Calculated properties

AuCuIn4 (P4/mmm), +1% biaxial strain in the (110) plane by PBEsol (remark: without LO-TO splitting) -> top zone-centre optical mode 165 1/cm
YScIn2N4 (C2/m), +1.2% biaxial strain in the (001) plane by HSE06+BSE -> 589 nm refractive index with excitonic contributions included 3.085